First-principles data

Within DD-PBE0 on HSE06 geometries, a substitutional osmium impurity at the zirconium site (Os_Zr) in monoclinic ZrO2 (P21/c) (charge -3, spin 1/2, about C1 symmetry, nucleus: Zr with 7 O at 2.05 to 2.36 Å, 3.65 Å from the atom with the most spin) (remark: hardly checked against measurements for such a metal; this charge is never the stable one; the isotropic part lacks core polarization) is found to have an axial hyperfine parameter b of ⁹¹Zr (defined by A∥ = a + 2b) of -0.70 MHz. Al on Zr's site next to Si on Hf's site in HfZrO4 (Pc) (polar orthorhombic phase, Hf and Zr in alternate (001) planes, charge 0, spin 1/2, about C1 symmetry, nucleus: Zr with 7 O at 2.03 to 2.33 Å, 3.58 Å from the atom with the most spin) was studied in r2SCAN on HSE06 geometries (remark: a lower, rearranged state exists; the isotropic part lacks core polarization; in a test radical the isotropic part was over 25% off the all-electron value), where its axial hyperfine parameter b of ⁹¹Zr (defined by A∥ = a + 2b) equals -0.26 MHz.